Simulation summary

r2SCAN predicts that CaYSi4 (P-3m1) has a formation energy of -0.4 eV/atom.
As measured, NaN3 (R-3m) has a formation enthalpy of 22 kJ/mol, or 0.057 eV/atom (298 K). r2SCAN gives NaN3 (Cm) a formation energy of -0.1 eV/atom.
PBEsol gives Al3Ca2Si (R-3m, rhombohedral) a formation energy of -0.4 eV/atom.
HSE06 gives CdBiO2I (P21/m, monoclinic) a formation energy of -1.0 eV/atom.